Task: estimate the r2SCAN meta-GGA result for Cu₅Te₆ (C2/m).
Answer: product of resistivity and electron mean free path along the least favourable axis 16.4 ×10⁻¹⁶ Ω m²

Q: What does r2SCAN meta-GGA give for CuAu3Ge (P21/m)?
A: The electric field gradient (EFG) Vzz at copper nuclei is 1.32 ×10²¹ V/m², the ηQ(Cu) is 0.41, the absolute value of the nuclear quadrupole coupling constant of copper is 7.02 MHz, the highest nuclear quadrupole resonance frequency of copper is 3.61 MHz, the electric field gradient (EFG) Vzz at germanium nuclei is 3.20 ×10²¹ V/m² and the ηQ(Ge) is 0.66.

Task: estimate the r2SCAN meta-GGA result for La2Zn6Ge3 (P-62m).
Answer: electronic DOS at the Fermi energy 0.098 per eV per atom

Q: What does r2SCAN meta-GGA give for BaFe2Ga9 (P6/mmm)?
A: The real part ε1 of the complex permittivity for 633 nm light is 13 and the optical dielectric constant (imaginary part, 633 nm) is 40.

Q: What does r2SCAN meta-GGA give for LaOsSi (P4/nmm)?
A: The Fermi-level DOS projected onto La 5d orbitals (per eV per La atom) is 1.16, the Fermi-level DOS projected onto La 4f orbitals (per eV per La atom) is 0.079, the Fermi-level DOS projected onto Os 5d orbitals (per eV per Os atom) is 0.50 and the Fermi-level DOS projected onto Si 3p orbitals (per eV per Si atom) is 0.22.

Task: estimate the r2SCAN+rVV10 result for Rb₃GdP₂S₈ (P2₁).
Answer: average Rb Bader charge 0.84 e, average Gd Bader charge 1.95 e, average P Bader charge 1.64 e and average S Bader charge -0.97 e

Q: What does r2SCAN meta-GGA give for Cr₅Rh (Cmmm)?
A: The lightness (L*) is 77, the color coordinate a* is 2, the b* (CIELAB color) is 2 and the CIELAB chroma is 3.

Task: estimate the r2SCAN+U result for SrLaNiTaO₆ (Cm).
Answer: number of electrons in occupied 5d states per Ta atom 2.4, occupied Ta 5d band centre relative to the VBM -4.70 eV, number of electrons in occupied 2p states per O atom 5.0 and occupied O 2p band centre relative to the VBM -3.08 eV